r²SCAN+rVV10 predicts that P(NMe2)3 adsorbed on α-cristobalite SiO2(101) with 4.9 single silanols per nm² (intact molecule, surface coverage 0.61 nm^-2) has a net QTAIM charge of the adsorbate of 0.11 e and a shift in the local vacuum level above the surface upon adsorption of -0.28 eV.